DFT results

Calculations on Na5Al2 (R-3m) with r²SCAN yield an average volume per atom of 26.8 Å³/atom.